[HSE06 hybrid DFT] CsTl2MnCl5 (#140): maximum magnitude of the atomic-sphere moment μ(Mn) = 4.32 Bohr magnetons